First-principles data

crystal	space group	case	theory	remark	result
perovskite O3TiY	-	Mo_Ti center, 1 in 8	WC	doubtful: it includes the strain energy of another functional's geometry	substitutional energy 4.20 eV
ZrTi6Ge4	R-3m	(0001) surface, 21.1 Å film	vdW-DF2	-	work function φ 4.86 eV
Ag2Cl4Zn	I-4	Se_Cl center, 5% Se	r²SCAN	-	lattice parameter c 10.97 Å; average bond length at the dopant site (3 nearest neighbors) 2.469 Å; volume change per atom -1.452 %
calcium diselenite	C2/c	-	r²SCAN	doubtful	me* 2.32 mₑ